DFT results

CuAg (P6/mmm) by PBEsol => lowest ω_opt(Γ) (< 0 if imaginary) -66.12 cm-1
beta-W-type Nb3In by r2SCAN => DOS within ~0.4 eV of E_F 1.266 states/eV per atom
GeSi3C3Sn (Cm), -0.5% biaxial strain in the (010) plane by SevenNet-0 (machine-learned potential) => V/N 13.7 Å³ per atom
Ca2InNi2 (Immm) by LDA => calculated bandgap energy 0.00 eV
CsSiH3 (P21/m, no. 11) by PBEsol => bulk modulus 11 GPa
Ti3GaAl2 (Cmmm, no. 65) by r²SCAN+SOC => formation energy from the elements -0.48 eV atom⁻¹
In3SbTe2 (Immm, no. 71), at 0.5 gigapascals by SG4 => V/N 27.9 Å³ per atom
Ca2ZnO3 (P-3m1, no. 164) by HSE06 => calculated bandgap energy 4.77 eV
CaLa2Cd3 (P4/mmm, no. 123), at the lattice parameters of CaLa2Zn3 by r2SCAN (remark: without LO-TO splitting) => highest Γ-point phonon frequency 190 cm-1
Na2FeO2 (P-3m1) by r2SCAN (remark: not the ground state) => formation energy from the elements -1.35 eV atom⁻¹
Hf2ZrN4 (C2/m) by SevenNet-l3i5 (machine-learned potential) => bulk modulus 175 GPa
RbAgTe (P63/mmc, no. 194) by r2SCAN => lowest ω_opt(Γ) (< 0 if imaginary) 36.63 cm-1
Ga2AlBAs4 (R3m, no. 160) by r²SCAN+SOC (remark: doubtful: the gap is so narrow that the bands may be inverted) => hole effective mass m_h* harmonically averaged over directions 0.127 m_0
BaRu2AsP (I4mm) by r2SCAN => phonon-limited in-plane resistivity ρ_ab at 300 K 23.00 μΩ cm, c-axis ρ_e-ph at 300 K 39.78 μΩ cm, λ 0.243, electron mean free path at 300 K 9.756 nm
SnHgSeTe (P63mc) by r²SCAN+rVV10 (remark: without LO-TO splitting) => highest Γ-point phonon frequency 187 cm-1
MgLa2SiO6 (I4/m, no. 87), -2.4% equibiaxial strain in (001) by PBEsol => lowest ω_opt(Γ) (< 0 if imaginary) 84.44 cm-1, one-third of the trace of the high-frequency dielectric tensor 4.764, directionally averaged long-wavelength refractive index 2.183, extraordinary minus ordinary refractive index 0.058